Computed values

compound & space group & method & result \\
\hline
Rh$_2$La$_2$Si & C2/c & r2SCAN & electrons per atom (filled shells, Si 3p) 2.7; band centre from the Fermi level (filled shells, Si 3p) -3.16 eV \\
IrLuRa$_2$O$_6$ & Fm$\bar{3}$m & r2SCAN & electrons per atom (filled shells, Lu 5d) 1.4; band centre from the Fermi level (filled shells, Lu 5d) -4.24 eV; electrons per atom (filled shells, Lu 4f) 14; band centre from the Fermi level (filled shells, Lu 4f) -3.37 eV; electrons per atom (filled shells, Ir 5d) 6.4; band centre from the Fermi level (filled shells, Ir 5d) -4.54 eV \\
Rb2TlInO4 & P2/m & r2SCAN & electrons per atom (filled shells, Rb 4p) 5.9; band centre from the valence band top (filled shells, Rb 4p) -10.11 eV; electrons per atom (filled shells, Tl 6s) 0.8; band centre from the valence band top (filled shells, Tl 6s) -4.87 eV; electrons per atom (filled shells, Tl 6p) 0.8; band centre from the valence band top (filled shells, Tl 6p) -2.31 eV \\
cubic CsGeBr$_3$ & Pm$\bar{3}$m & r²SCAN+rVV10 & electrons per atom (filled shells, Cs 5p) 6.0; band centre from the valence band top (filled shells, Cs 5p) -8.80 eV; electrons per atom (filled shells, Ge 4s) 1.9; band centre from the valence band top (filled shells, Ge 4s) -7.67 eV; electrons per atom (filled shells, Ge 4p) 1.7; electrons per atom (filled shells, Br 4p) 5.4 \\
Ba2La2Se5 & Cmce & r²SCAN+rVV10 & electrons per atom (filled shells, Ba 5p) 6.0; band centre from the valence band top (filled shells, Ba 5p) -12.49 eV; electrons per atom (filled shells, La 5d) 1.8; electrons per atom (filled shells, La 4f) 0.2; band centre from the valence band top (filled shells, La 4f) -1.23 eV; electrons per atom (filled shells, Se 4p) 5.0 \\
SnScFe$_2$O$_6$ & P1 & r²SCAN+U & electrons per atom (filled shells, Fe 3d) 5.9; band centre from the valence band top (filled shells, Fe 3d) -5.05 eV; electrons per atom (filled shells, Sc 3d) 1.2; band centre from the valence band top (filled shells, Sc 3d) -4.47 eV; electrons per atom (filled shells, Sn 5s) 0.6; band centre from the valence band top (filled shells, Sn 5s) -7.93 eV \\
Ga$_6$Ba$_4$O$_{12}$S & I$\bar{4}$3m & r2SCAN & electrons per atom (filled shells, O 2p) 5.1; band centre from the valence band top (filled shells, O 2p) -2.49 eV; electrons per atom (filled shells, S 3p) 5.4; band centre from the valence band top (filled shells, S 3p) -0.04 eV \\
YAgGa2Al2 & P-3m1 & r2SCAN & electrons per atom (filled shells, Ga 4p) 2.4; band centre from the Fermi level (filled shells, Ga 4p) -3.60 eV; electrons per atom (filled shells, Al 3p) 2.2; band centre from the Fermi level (filled shells, Al 3p) -4.25 eV \\
V2CrRu3 & Cmmm & r2SCAN & electrons per atom (filled shells, V 3d) 3.8; band centre from the Fermi level (filled shells, V 3d) -2.82 eV; electrons per atom (filled shells, Cr 3d) 4.9; band centre from the Fermi level (filled shells, Cr 3d) -2.25 eV; electrons per atom (filled shells, Ru 4d) 7.3; band centre from the Fermi level (filled shells, Ru 4d) -3.37 eV \\
C11H17ClO2 & P-1 & r²SCAN+rVV10 & electrons per atom (filled shells, Cl 3p) 5.1; band centre from the valence band top (filled shells, Cl 3p) -3.01 eV \\
CuBaP & I4$_1$md & r2SCAN & electrons per atom (filled shells, Ba 5p) 6.0; band centre from the valence band top (filled shells, Ba 5p) -13.16 eV; electrons per atom (filled shells, Cu 3d) 9.8; band centre from the valence band top (filled shells, Cu 3d) -2.74 eV; electrons per atom (filled shells, P 3p) 4.7; band centre from the valence band top (filled shells, P 3p) -2.23 eV \\
TlCu2Br2Cl & Cmcm & r²SCAN+rVV10 & electrons per atom (filled shells, Tl 6s) 2.0; band centre from the valence band top (filled shells, Tl 6s) -4.71 eV; electrons per atom (filled shells, Tl 6p) 0.8; electrons per atom (filled shells, Cu 3d) 9.8; band centre from the valence band top (filled shells, Cu 3d) -1.06 eV; electrons per atom (filled shells, Br 4p) 5.4 \\
CoFeScP$_2$ & I$\bar{4}$m2 & r2SCAN & electrons per atom (filled shells, P 3p) 3.7; band centre from the Fermi level (filled shells, P 3p) -5.73 eV \\
RhNi$_8$La$_3$ & R$\bar{3}$m & r2SCAN & electrons per atom (filled shells, Rh 4d) 8.3; band centre from the Fermi level (filled shells, Rh 4d) -2.59 eV \\
Zr$_2$Tl$_3$LiSe$_6$ & C2/m & r²SCAN+rVV10 & electrons per atom (filled shells, Tl 6s) 1.8; band centre from the valence band top (filled shells, Tl 6s) -5.34 eV; electrons per atom (filled shells, Tl 6p) 1.0; electrons per atom (filled shells, Zr 4d) 2.6; electrons per atom (filled shells, Se 4p) 4.6; band centre from the valence band top (filled shells, Se 4p) -3.05 eV \\
BaIrAl9 & P63/mmc & r2SCAN & electrons per atom (filled shells, Ba 5p) 5.9; band centre from the Fermi level (filled shells, Ba 5p) -13.82 eV; electrons per atom (filled shells, Ir 5d) 8.2; band centre from the Fermi level (filled shells, Ir 5d) -3.95 eV; electrons per atom (filled shells, Al 3p) 2.2; band centre from the Fermi level (filled shells, Al 3p) -3.73 eV \\
Ga$_2$AuCuS$_4$ & I$\bar{4}$ & r2SCAN & electrons per atom (filled shells, Cu 3d) 9.8; band centre from the valence band top (filled shells, Cu 3d) -1.63 eV; electrons per atom (filled shells, Au 5d) 9.7; band centre from the valence band top (filled shells, Au 5d) -3.30 eV; electrons per atom (filled shells, Ga 4s) 1.0; band centre from the valence band top (filled shells, Ga 4s) -8.56 eV \\
Ba$_6$H$_8$S & R$\bar{3}$ & r2SCAN & electrons per atom (filled shells, Ba 5p) 6.0; band centre from the Fermi level (filled shells, Ba 5p) -14.21 eV; electrons per atom (filled shells, H 1s) 1.6; band centre from the Fermi level (filled shells, H 1s) -3.60 eV; electrons per atom (filled shells, S 3p) 5.5; band centre from the Fermi level (filled shells, S 3p) -3.36 eV \\
PdLa$_4$Te$_3$ & Cmmm & r²SCAN+rVV10 & electrons per atom (filled shells, La 5d) 2.1; band centre from the Fermi level (filled shells, La 5d) -2.51 eV; electrons per atom (filled shells, La 4f) 0.2; band centre from the Fermi level (filled shells, La 4f) -2.35 eV; electrons per atom (filled shells, Pd 4d) 9.2; band centre from the Fermi level (filled shells, Pd 4d) -3.31 eV \\
Ag$_5$TeO$_6$ & C2/m & r2SCAN & electrons per atom (filled shells, Ag 4d) 9.8; band centre from the Fermi level (filled shells, Ag 4d) -2.64 eV; electrons per atom (filled shells, Te 5s) 0.7; band centre from the Fermi level (filled shells, Te 5s) -10.50 eV; electrons per atom (filled shells, Te 5p) 1.3; band centre from the Fermi level (filled shells, Te 5p) -6.38 eV \\
RhGa2Ge & Cmcm & r2SCAN & electrons per atom (filled shells, Rh 4d) 8.3; band centre from the Fermi level (filled shells, Rh 4d) -3.32 eV; electrons per atom (filled shells, Ga 4s) 1.1; band centre from the Fermi level (filled shells, Ga 4s) -6.69 eV; electrons per atom (filled shells, Ga 4p) 2.1; band centre from the Fermi level (filled shells, Ga 4p) -4.30 eV \\
C11H16NO5P & P21 & r²SCAN+rVV10 & electrons per atom (filled shells, O 2p) 4.9; band centre from the valence band top (filled shells, O 2p) -3.62 eV; electrons per atom (filled shells, N 2p) 3.9; band centre from the valence band top (filled shells, N 2p) -7.40 eV \\
Al$_3$RhLa$_2$ & R$\bar{3}$m & r2SCAN & electrons per atom (filled shells, Al 3p) 2.0; band centre from the Fermi level (filled shells, Al 3p) -2.67 eV \\
CsCeAgS3 & Cmcm, orthorhombic & r²SCAN+rVV10 & electrons per atom (filled shells, Cs 5p) 6.0; band centre from the valence band top (filled shells, Cs 5p) -7.65 eV; electrons per atom (filled shells, Ag 4d) 9.8; band centre from the valence band top (filled shells, Ag 4d) -3.53 eV; electrons per atom (filled shells, Ce 5d) 2.2; electrons per atom (filled shells, Ce 4f) 1.0 \\